Computed values

Within r2SCAN meta-GGA, VFe₁₄Al in Cmmm, #65 is found to have a G of 78 GPa and a Young's modulus of elasticity of 202 GPa.

Within HSE06 hybrid DFT, CuMg₂GaTe₄ in I-42m, #121 is found to have a calculated energy band gap of 1.9 eV.

Within the Boltzmann equation for a metal (r²SCAN, scaled by Ziman's formula, with PBEsol's spin-orbit correction), TiTa₂C₂ in C2/c, #15 is found to have a ρph(77 K) from Ziman's formula (r2SCAN, with any SOC correction) of 6.86 micro-ohm cm.

Within HSE06+D3, In₃Al₅O₁₂ in Ia-3d, #230 is found to have an εs of 12.

Within first-order quasi-harmonic phonons in HSE06+D3 (with r²SCAN's k-mesh correction), Nb₃S₂ in I4/mmm, #139 is found to have a KR (300 K, HSE06) of 145.2 GPa, a V(300 K) from first-order QHA with HSE06 of 15.64 Å3/atom and an absolute ratio of negative- to positive-Grüneisen mode contributions to thermal expansion at 300 K (HSE06) of 0.00 %.

Within r2SCAN meta-GGA, B2 TaMo is found to have a formation enthalpy of -0.2 eV/atom.

Within r2SCAN meta-GGA, rock-salt CaTe in Fm-3m (no spin) is found to have a bulk modulus of 40 GPa. In experiments on CaTe (rock-salt, Fm-3m), the bulk modulus is 42 GPa.

CuPt₂Se₄ in Fd-3m, #227 was studied in r²SCAN+rVV10, where its G equals 28 GPa and its Young's modulus of elasticity equals 78 GPa.